ligand dissociation step on Rh(100) (BHOC(CF3)(CHC(CF3)(O))* → hfac* + BH*), hfac: hexafluoroacetylacetonate by RPBE//rev-vdW-DF2 (remark: further bonds break past the saddle) -> forward activation barrier from the adsorbed reactant 0.78 eV
dissociation of adsorbed CH3CH2OH into adsorbed CH2CH2OH and H on the Ru(0001) surface precovered with 1.9 MeCp ligands per nm², slab area 1.59 × 10⁻¹⁴ cm² per cell by r²SCAN+rVV10//rev-vdW-DF2 (remark: the same calculation in rev-vdW-DF2 missed its lab check on clean surfaces' barriers) -> forward activation barrier from the adsorbed reactant 0.92 eV, reverse barrier referenced to the products adsorbed separately 1.12 eV